Simulation summary

The point defect $\mathrm{As_{B}}$ in boron nitride (F-43m) (charge +1, 1 unpaired electron, no free-carrier scattering, 1e20 defects/cm³) was studied in PBEsol (partly with r2SCAN force constants) + T-matrix and Boltzmann transport (remark: the same calculation in r2SCAN missed its lab check on dopants that give free carriers; leaves out scattering by the defect's spin or reorientation; from a small supercell, whose images affect the defect strongly), where its average defect scattering rate of 3 THz phonons from mass contrast alone equals 0.79 ns⁻¹, its average defect scattering rate of 4 THz phonons from mass contrast alone equals 3.3 ns⁻¹, its average defect scattering rate of 6 THz phonons from mass contrast alone equals 45 ns⁻¹, its average defect scattering rate of 8 THz phonons from mass contrast alone equals 500 ns⁻¹, its average defect scattering rate of 12 THz phonons from mass contrast alone equals 94 ns⁻¹ and its average defect scattering rate of 16 THz phonons from mass contrast alone equals 66 ns⁻¹. Sn on Si's site in 4H-SiC (P63mc) (4H polytype, hexagonal (h) Si site, neutral, 1e20 defects/cm³) was studied in HSE06 (partly with r2SCAN force constants) + T-matrix and Boltzmann transport (remark: the same calculation in r2SCAN missed its lab check; from a small supercell, whose images affect the defect strongly), where its average defect scattering rate of 2 THz phonons from mass contrast alone equals 0.96 ns⁻¹, its average defect scattering rate of 3 THz phonons from mass contrast alone equals 7.5 ns⁻¹, its average defect scattering rate of 4 THz phonons from mass contrast alone equals 52 ns⁻¹, its average defect scattering rate of 6 THz phonons from mass contrast alone equals 330 ns⁻¹, its average defect scattering rate of 8 THz phonons from mass contrast alone equals 79 ns⁻¹ and its average defect scattering rate of 12 THz phonons from mass contrast alone equals 66 ns⁻¹. Within HSE06 (partly with r2SCAN force constants) + T-matrix and Boltzmann transport, a vanadium atom occupying an aluminum lattice site in w-aluminum nitride (charge +2, no free-carrier scattering, 1e20 defects/cm³) (remark: the same calculation in r2SCAN missed its lab check on dopants that give free carriers) is found to have an average defect scattering rate of 2 THz phonons from mass contrast alone of 0.10 ns⁻¹, an average defect scattering rate of 3 THz phonons from mass contrast alone of 0.59 ns⁻¹, an average defect scattering rate of 4 THz phonons from mass contrast alone of 2.4 ns⁻¹, an average defect scattering rate of 6 THz phonons from mass contrast alone of 32 ns⁻¹, an average defect scattering rate of 8 THz phonons from mass contrast alone of 46 ns⁻¹ and an average defect scattering rate of 12 THz phonons from mass contrast alone of 36 ns⁻¹. Within r2SCAN + T-matrix and Boltzmann transport, S on Ge's site in zinc-blende GeSi (F-43m) (ordered model, charge +1, 1 unpaired electron, no free-carrier scattering, 1e20 defects/cm³) (remark: this method missed its lab check on dopants that give free carriers; leaves out scattering by the defect's spin or reorientation; rough, as its electronic state depends on the k-points; the real, disordered material conducts heat much less well; its structure depends on the supercell's size) is found to have an average defect scattering rate of 0.5 THz phonons from mass contrast alone of 0.0030 ns⁻¹, an average defect scattering rate of 1 THz phonons from mass contrast alone of 0.048 ns⁻¹, an average defect scattering rate of 1.5 THz phonons from mass contrast alone of 0.26 ns⁻¹, an average defect scattering rate of 2 THz phonons from mass contrast alone of 0.93 ns⁻¹, an average defect scattering rate of 3 THz phonons from mass contrast alone of 9.2 ns⁻¹ and an average defect scattering rate of 4 THz phonons from mass contrast alone of 36 ns⁻¹. The point defect $\mathrm{Hf_{Ga}}$ in wurtzite gallium nitride (P6$_{3}$mc) (charge +1, no free-carrier scattering, 1e20 defects/cm³) was studied in HSE06 (partly with r2SCAN force constants) + T-matrix and Boltzmann transport (remark: the same calculation in r2SCAN missed its lab check on dopants that give free carriers; from a small supercell, whose images affect the defect strongly), where its average defect scattering rate of 1 THz phonons from mass contrast alone equals 0.12 ns⁻¹, its average defect scattering rate of 1.5 THz phonons from mass contrast alone equals 0.73 ns⁻¹, its average defect scattering rate of 2 THz phonons from mass contrast alone equals 3.2 ns⁻¹, its average defect scattering rate of 3 THz phonons from mass contrast alone equals 56 ns⁻¹, its average defect scattering rate of 4 THz phonons from mass contrast alone equals 93 ns⁻¹ and its average defect scattering rate of 6 THz phonons from mass contrast alone equals 33 ns⁻¹. Within HSE06 (partly with r2SCAN force constants) + T-matrix and Boltzmann transport, the point defect $\mathrm{H_{O}}$ in monoclinic gallium oxide (threefold (two tetrahedral Ga neighbors) O site, charge +1, no free-carrier scattering, 1e20 defects/cm³) (remark: the same calculation in r2SCAN missed its lab check on dopants that give free carriers; the longest shear waves are probably too slow) is found to have an average defect scattering rate of 1 THz phonons from mass contrast alone of 0.0033 ns⁻¹. The point defect $\mathrm{C_{In}}$ in zinc-blende indium phosphide (F-43m) (neutral, 1 unpaired electron, C relaxed off the site, 1e20 defects/cm³) was studied in r2SCAN + T-matrix and Boltzmann transport (remark: this method missed its lab check; leaves out scattering by the defect's spin or reorientation), where its average defect scattering rate of 0.5 THz phonons from mass contrast alone equals 0.039 ns⁻¹, its average defect scattering rate of 1 THz phonons from mass contrast alone equals 0.68 ns⁻¹, its average defect scattering rate of 1.5 THz phonons from mass contrast alone equals 4.1 ns⁻¹, its average defect scattering rate of 2 THz phonons from mass contrast alone equals 17 ns⁻¹ and its average defect scattering rate of 3 THz phonons from mass contrast alone equals 95 ns⁻¹. Within PBEsol (partly with r2SCAN force constants) + T-matrix and Boltzmann transport, As on In's site in ZnInGaO4 (R3m) (ordered model, neutral, 1e20 defects/cm³) (remark: the same calculation in r2SCAN missed its lab check; the real, disordered material conducts heat much less well) is found to have an average defect scattering rate of 0.5 THz phonons from mass contrast alone of 0.0020 ns⁻¹, an average defect scattering rate of 1 THz phonons from mass contrast alone of 0.031 ns⁻¹, an average defect scattering rate of 1.5 THz phonons from mass contrast alone of 0.17 ns⁻¹, an average defect scattering rate of 2 THz phonons from mass contrast alone of 0.44 ns⁻¹, an average defect scattering rate of 3 THz phonons from mass contrast alone of 8.7 ns⁻¹ and an average defect scattering rate of 4 THz phonons from mass contrast alone of 11 ns⁻¹. The point defect $\mathrm{Mo_{Zn}}$ in wurtzite zinc oxide (charge +4, no free-carrier scattering, 1e20 defects/cm³) was studied in HSE06 (partly with r2SCAN force constants) + T-matrix and Boltzmann transport (remark: the same calculation in r2SCAN missed its lab check on dopants that give free carriers; the change in the bonds probably reaches beyond the atoms calculated; the longest shear waves are probably too slow; rough, as an atom is too loosely held to be harmonic), where its average defect scattering rate of 0.5 THz phonons from mass contrast alone equals 0.0024 ns⁻¹ and its average defect scattering rate of 1 THz phonons from mass contrast alone equals 0.039 ns⁻¹. The point defect $\mathrm{N_{O}}$ in sapphire (alumina) (charge +5, N relaxed off the site, like an interstitial beside a vacancy, no free-carrier scattering, 1e20 defects/cm³) was studied in PBEsol (partly with r2SCAN force constants) + T-matrix and Boltzmann transport (remark: the same calculation in r2SCAN missed its lab check on dopants that give free carriers), where its average defect scattering rate of 2 THz phonons from mass contrast alone equals 0.00042 ns⁻¹, its average defect scattering rate of 3 THz phonons from mass contrast alone equals 0.0021 ns⁻¹, its average defect scattering rate of 4 THz phonons from mass contrast alone equals 0.0067 ns⁻¹, its average defect scattering rate of 6 THz phonons from mass contrast alone equals 0.037 ns⁻¹, its average defect scattering rate of 8 THz phonons from mass contrast alone equals 0.083 ns⁻¹ and its average defect scattering rate of 12 THz phonons from mass contrast alone equals 2.4 ns⁻¹. The point defect $\mathrm{Ca_{C}}$ in cubic diamond (carbon) (charge -1, 1 unpaired electron, no free-carrier scattering, 1e20 defects/cm³) was studied in HSE06 (partly with r2SCAN force constants) + T-matrix and Boltzmann transport (remark: the same calculation in r2SCAN missed its lab check on dopants that give free carriers; leaves out scattering by the defect's spin or reorientation; from a small supercell, whose images affect the defect strongly), where its average defect scattering rate of 4 THz phonons from mass contrast alone equals 0.25 ns⁻¹, its average defect scattering rate of 6 THz phonons from mass contrast alone equals 1.6 ns⁻¹, its average defect scattering rate of 8 THz phonons from mass contrast alone equals 7.5 ns⁻¹, its average defect scattering rate of 12 THz phonons from mass contrast alone equals 140 ns⁻¹, its average defect scattering rate of 16 THz phonons from mass contrast alone equals 130 ns⁻¹ and its average defect scattering rate of 24 THz phonons from mass contrast alone equals 69 ns⁻¹. The point defect $\mathrm{C_{B}}$ in cubic boron arsenide (F-43m) (neutral, 1 unpaired electron, 1e20 defects/cm³) was studied in PBEsol (partly with r2SCAN force constants) + T-matrix and Boltzmann transport (remark: the same calculation in r2SCAN missed its lab check; leaves out scattering by the defect's spin or reorientation; rough, as its electronic state depends on the k-points; sensitive to a small gap between the defect's levels), where its average defect scattering rate of 1.5 THz phonons from mass contrast alone equals 6.4e-05 ns⁻¹, its average defect scattering rate of 2 THz phonons from mass contrast alone equals 0.00021 ns⁻¹, its average defect scattering rate of 3 THz phonons from mass contrast alone equals 0.0013 ns⁻¹, its average defect scattering rate of 4 THz phonons from mass contrast alone equals 0.0067 ns⁻¹, its average defect scattering rate of 6 THz phonons from mass contrast alone equals 0.013 ns⁻¹ and its average defect scattering rate of 8 THz phonons from mass contrast alone equals 0.0025 ns⁻¹. Within PBEsol (partly with r2SCAN force constants) + T-matrix and Boltzmann transport, Te on Ge's site in diamond-cubic Ge (Fd-3m) (charge +2, no free-carrier scattering, 1e20 defects/cm³) (remark: the same calculation in r2SCAN missed its lab check on dopants that give free carriers; from a small supercell, whose images affect the defect strongly; the host's gap nearly or wholly closes in this functional) is found to have an average defect scattering rate of 0.5 THz phonons from mass contrast alone of 0.0084 ns⁻¹, an average defect scattering rate of 1 THz phonons from mass contrast alone of 0.18 ns⁻¹, an average defect scattering rate of 1.5 THz phonons from mass contrast alone of 2.6 ns⁻¹, an average defect scattering rate of 2 THz phonons from mass contrast alone of 16 ns⁻¹, an average defect scattering rate of 3 THz phonons from mass contrast alone of 9.3 ns⁻¹ and an average defect scattering rate of 4 THz phonons from mass contrast alone of 4.0 ns⁻¹. The point defect $\mathrm{F_{Si}}$ in diamond cubic silicon (Fd-3m) (neutral, 1 unpaired electron, F relaxed off the site, like an interstitial beside a vacancy, 1e20 defects/cm³) was studied in r2SCAN + T-matrix and Boltzmann transport (remark: this method missed its lab check; leaves out scattering by the defect's spin or reorientation; rough, as its spin state depends on the k-points; rough, as an atom is too loosely held to be harmonic), where its average defect scattering rate of 1 THz phonons from mass contrast alone equals 0.0027 ns⁻¹, its average defect scattering rate of 1.5 THz phonons from mass contrast alone equals 0.014 ns⁻¹, its average defect scattering rate of 2 THz phonons from mass contrast alone equals 0.049 ns⁻¹, its average defect scattering rate of 3 THz phonons from mass contrast alone equals 0.35 ns⁻¹, its average defect scattering rate of 4 THz phonons from mass contrast alone equals 2.2 ns⁻¹ and its average defect scattering rate of 6 THz phonons from mass contrast alone equals 6.8 ns⁻¹. The point defect $\mathrm{P_{As}}$ in zinc-blende aluminum arsenide (neutral, 1e20 defects/cm³) was studied in r2SCAN + T-matrix and Boltzmann transport (remark: this method missed its lab check), where its average defect scattering rate of 0.5 THz phonons from mass contrast alone equals 0.0053 ns⁻¹, its average defect scattering rate of 1 THz phonons from mass contrast alone equals 0.088 ns⁻¹, its average defect scattering rate of 1.5 THz phonons from mass contrast alone equals 0.48 ns⁻¹, its average defect scattering rate of 2 THz phonons from mass contrast alone equals 1.7 ns⁻¹, its average defect scattering rate of 3 THz phonons from mass contrast alone equals 14 ns⁻¹ and its average defect scattering rate of 4 THz phonons from mass contrast alone equals 40 ns⁻¹.